{"compound": "(230)-oriented orthorhombic MgGa2SiN4 surface", "space_group": "Pmn21, no. 31", "method": "DFT (r2SCAN)", "surface formation energy [J/m2]": 1.91}
{"compound": "cubic Sc2Ni", "space_group": "Fd-3m, no. 227", "method": "DFT (r2SCAN)", "enthalpy of formation [eV per atom]": -0.32}
{"compound": "triclinic NaLa23V7O44(PO4)", "space_group": "P1, no. 1", "method": "hybrid DFT (HSE06)", "crystal density [g cm⁻³]": 5.72, "energy above the convex hull of competing phases [meV atom⁻¹]": 62}
{"compound": "Lu2HfSnS6", "space_group": "C2/m", "method": "r2SCAN+rVV10", "crystal density [g cm⁻³]": 5.63, "energy above the convex hull of competing phases [meV atom⁻¹]": 44, "E_coh [eV per atom]": 5.55}
{"compound": "DyY3S6", "space_group": "P21/m", "method": "r2SCAN+rVV10", "enthalpy of formation [eV per atom]": -2.42}
{"compound": "zinc-blende GaAs", "space_group": "F-43m", "lab value": "band gap = 1.43 eV (zincblende)", "method": "DD-RSH-CAM with spin-orbit coupling", "calculated bandgap energy [eV]": 1.42}
{"compound": "(11-20)-oriented trigonal GeSi11C12 surface", "space_group": "P3m1, no. 156", "method": "r2SCAN+rVV10", "EA (semi-local DFT) [eV]": 4.50, "ionisation energy I at the semilocal level [eV]": 6.21}
{"compound": "monoclinic In2Se5", "space_group": "C2/c, no. 15", "method": "r2SCAN+rVV10", "average surface energy of the equilibrium crystal shape [J/m2]": 0.23, "area fraction of the dominant facet family in the Wulff shape [%]": 41, "degree of flatness of the equilibrium particle shape": 2.01, "elongation of the Wulff shape": 1.43, "Wulff shape sphericity Ψ": 0.74, "E_f of a 5 nm nanoparticle [eV per atom]": -0.390}